First-principles data

We ran r2SCAN+rVV10 on CsAgO (I4/mmm) and found that its energy separation between the two highest valence bands is 0.43 eV. We ran r2SCAN+rVV10 on C9H11FN6O2 (P-1, No. 2) and found that its energy separation between the two highest valence bands is 0.03 eV.